Simulation summary

Q: What does DFT (PBE) give for K$_{2}$Pb$_{2}$O$_{3}$ (I2$_{1}$3, no. 199)?
A: The mass density is 5.59 g/cc, the energy above the lowest-energy combination of other phases is -44 meV atom⁻¹ and the cohesive energy (E$_{coh}$) is 3.68 eV/atom.
Experiment gives it a density of 5.98 g/cm³ (cubic).